When a Ga atom (bonded to 4 O; 2.70 Å from the defect) at an O vacancy (charge +2; the missing O was bonded to 4 Ga; nearest metals Ga at 2.1 Å, Ga at 2.3 Å, Ga at 2.4 Å, Ga at 2.7 Å and Ga at 3.1 Å) in a-In-Ga-O (cation ratio In:Ga = 1:5) is calculated with DFT (r2SCAN) (remark: not checked against measurements; a learned potential made the glass; includes a lasting rearrangement of the glass; without the cell's charged background, about 0.2 eV higher per unit of positive charge; with the core hole its sign may differ), the initial-state ΔBE(Ga 1s) vs. the Ga mean in the defect-free film is 0.05 eV and the initial-state chemical shift of the Ga 1s XPS binding energy from the same atom's defect-free value is 0.10 eV.
We ran r²SCAN with semicore states on a Zn atom (bonded to 4 O at 1.93 to 2.00 Å) in amorphous mixed oxide of indium, gallium and zinc in the atomic proportions 1:3:6 (defect-free, quenched sample 8) (remark: such values missed their lab check; a learned potential made the glass) and found that its ⁶⁷Zn C_Q is 13.1 MHz.
We ran DFT (r2SCAN) on an O atom (bonded to 4 Zn; 3.60 Å from the defect) at interstitial H (charge -1; as a hydroxyl; nearest metals Zn at 2.5 Å, Zn at 2.5 Å, In at 2.6 Å, In at 2.9 Å and In at 3.1 Å) in a-In-Zn-O (cation ratio In:Zn = 1:1) (remark: such values missed their lab check; a learned potential made the glass; it may ionize in a larger cell; metals trap two of the electrons, and in HSE06 such forms are almost never as stable as charge +1; includes a lasting rearrangement of the glass; the sign means little, as η is near 1) and found that its C_Q (e²qQ/h) of ¹⁷O is 1.81 MHz and its quadrupolar asymmetry parameter ηQ is 0.90.
When a N–H defect pair (N_O–H_i) in bixbyite yttria (charge +1, spin 1/2, about C1 symmetry) is calculated with hybrid DFT (HSE06) (remark: this charge is never the stable one), the sum of H atomic spin populations is 0.05 electrons, the sum of N atomic spin populations is 0.73 electrons, the sum of O atomic spin populations is 0.20 electrons and the sum of Y atomic spin populations is 0.02 electrons.
We ran DFT (r2SCAN) on an H atom (of a hydroxyl; nearest O at 0.987 and 1.87 Å; its O has Ga at 1.90 Å (which has 4 O), Zn at 1.98 Å (4 O), Zn at 2.46 Å (3 O)) at interstitial H (charge -1; as a hydroxyl; nearest metals Ga at 2.4 Å, Zn at 2.5 Å, Zn at 2.6 Å, Zn at 2.6 Å and Ga at 2.7 Å) in a-Ga-Zn-O (cation ratio Ga:Zn = 2:1) (remark: such values missed their lab check, which had only other elements; a learned potential made the glass; metals trap two of the electrons; includes a lasting rearrangement of the glass) and found that its quadrupolar coupling C_Q(²H) is 0.227 MHz and its quadrupolar asymmetry parameter ηQ is 0.05.
We ran harmonic transition-state theory on rev-vdW-DF2 on the elementary step cyclo[CH(SiH)CHCHCHCH]* → (Cp)* + SiH* on Mo/Si-terminated (110) tetragonal MoSi2 (remark: this method missed its lab check on barriers) and found that its log10(kf/s⁻¹) at 200 °C is 6.0, its log10(kf/s⁻¹) at 300 °C is 7.4, its log10(kf/s⁻¹) at 400 °C is 8.4 and its base-10 logarithm of the per-site reverse rate constant in s⁻¹ at 300 °C and unit coverages is 7.6.
We ran DFT (r2SCAN) on Li on Be's site next to interstitial H in wurtzite BeO (P63mc) (charge 0, Cs symmetry) and found that its d(H–O) at the defect is 0.964 Å, its H...O separation between the hydrogen of the defect and the closest acceptor it points towards is 2.006 Å, its d(Li–H) at the defect is 1.677 Å and its net integrated spin magnetization is 0 μ_B.
When an Al–Al defect pair (Al_Hf–Al_Zr) in HZO (Pc, monoclinic) (polar orthorhombic phase, Hf and Zr in alternate (001) planes, charge -1, spin 1/2, about C1 symmetry, nucleus: Zr with 7 O at 2.01 to 2.40 Å, 2.4 Å from the atom with the most spin) is calculated with PBEsol on HSE06 geometries (remark: this charge is never the stable one; the isotropic part is numerically unsure by about 3 MHz; the isotropic part lacks core polarization), the isotropic ⁹¹Zr HFCC is 4.05 MHz.
We ran PBEsol on HSE06 geometries on a Mg–Ti defect pair (Mg_Si–Ti_Si) in β-silicon nitride (charge -1, spin 1/2, about C1 symmetry) and found that its sum of Mg atomic spin populations is 0.00 electrons, its sum of N atomic spin populations is 0.99 electrons, its sum of Si atomic spin populations is 0.02 electrons and its sum of Ti atomic spin populations is 0.00 electrons.
When an extra B atom in amorphous Ta4N5 (in one cell, at the most stable site, with nearby atoms N 1.45, N 1.49, N 1.50, Ta 2.61, Ta 2.71, Ta 2.97, Ta 2.99 Å away, without zero-point energy) is calculated with DFT (r2SCAN) (remark: not checked against measurements; a most stable site has a host atom moved to another place, and a lower one may have been missed; a learned potential made the glass), the Es at the most stable site per atom (α-rhombohedral B reference) is -0.43 eV.
We ran DFT (PBEsol) on the band of the bend of OH bonded to Si (mixed with the Si-O stretch of OH bonded to Si; the lower in wavenumber of 2 such; one mode per cell) at the reacting site after the step O-HfCl3* + H2O2 → O-HfCl2(OOH)* + HCl (earlier: HfCl4 binds at O-H and loses Cl as HCl) on α-cristobalite SiO2(101) surface with 4.9 single silanol groups per nm² (1.6 nm² cell) (remark: not checked against measurements; the product may have lower forms; rough, from few k-points) and found that its absolute IR intensity A per cell (E ∥ surface, both directions summed) is 11 km/mol.
We ran hybrid DFT (HSE06) on a B–P defect pair (B_Si–P_Si) in disilicon dinitride oxide (Cmc21, orthorhombic) (in its lowest form at each charge) (remark: the supercell may bias an open shell's anisotropy; its two charges lie on unlike sites or axes; it may have changed its form; not checked against measurements) and found that its (+1/0) charge transition level above the VBM at -2% biaxial strain in the (001) plane is 0.632 eV.
When the reaction Ir(CH2CHCHCH2)(Cp)* + O* → Ir(CH2CHCHCH)(Cp)* + OH* on Ir(100) is calculated with harmonic transition-state theory on rev-vdW-DF2 (remark: this method missed its lab check on barriers; the path may rise further; a lower path, on which other bonds change too, may exist; only an estimate, as no saddle converged), the log₁₀(k1/s⁻¹), forward step, per site with θ = 1 for each adsorbed reactant, T = 200 °C is 6.3, the log₁₀(k1/s⁻¹), forward step, per site with θ = 1 for each adsorbed reactant, T = 300 °C is 7.3, the log₁₀(k1/s⁻¹), forward step, per site with θ = 1 for each adsorbed reactant, T = 400 °C is 8.0 and the base-10 logarithm of the per-site reverse rate constant in s⁻¹ at 300 °C and unit coverages is -24.7.
When amorphous indium gallium zinc oxide (In:Ga:Zn = 1:4:1 in atomic ratio) with interstitial chlorine is calculated with DD-PBE0 (remark: a learned potential made the glass; not checked against measurements; a lower hop is often missed; one hop doesn't show how mobile it is), the site-to-site σ of the lowest single-hop barrier, Cl moving in charge state -1 is 0.60 eV.
When the reaction Si-Si + HCl → Si-Cl + H-Si of one molecule with one Si-Si bond in silicon-rich amorphous SiN:H network in which H makes up 13% of the atoms (Si52N56H16 cell) (lowest found in a search over such bonds) is calculated with rev-vdW-DF2 on r²SCAN+rVV10 geometries (remark: the same calculation in r2SCAN+rVV10 missed its lab check on reaction energies; the glass is a bond-switching model), the energy of the product minus that of the free molecule plus the empty glass is -0.77 eV.
We ran RPBE//rev-vdW-DF2 on PFO* → PF* + O* on Rh(100) and found that its barrier height from the adsorbed reactant to the transition state is 1.17 eV.